Calculated properties

a free-standing (11-20) film of 4 cation layers cut from α (corundum, R-3c) Ga2O3 (indexed on a 5.0 × 5.0 × 13.4 Å cell, bare) was studied in PBEsol on r2SCAN+rVV10 geometries (remark: not checked against measurements), where its energy of the crystal that it was cut from relative to the bulk β (C2/m) phase equals 24.7 meV per cation.